With DFT-PBE, we obtain for a neutral N interstitial (N_i) in Ga2AlN3 (gallium aluminum nitride) (P3m1) (36-atom cell, from the pure elements) a defect formation energy of 4.1 eV.